First-principles data

| Crystal | Space group | Functional | 450 nm reflectance [%] | 550 nm reflectance [%] | 633 nm reflectance [%] | 650 nm reflectance [%] |
|---|---|---|---|---|---|---|
| CaAg2Rb3Cl9 | P-3m1 | r²SCAN+rVV10 | 1 | 10 | 8 | 11 |